Simulation summary

wurtzite GaN (P63mc), N on Ga's site, charge -1, spin 1/2, about Cs symmetry, nucleus: Ga with 4 N at 1.85 to 1.97 Å, 3.65 Å from the atom with the most spin, mean of 2 alike / HSE06 (remark: the isotropic part lacks core polarization) / ⁶⁹Ga A-tensor eigenvalue of least magnitude -8.82 MHz / middle principal value of A(⁶⁹Ga) by magnitude -9.04 MHz / largest-magnitude principal value of the ⁶⁹Ga hyperfine tensor -10.0 MHz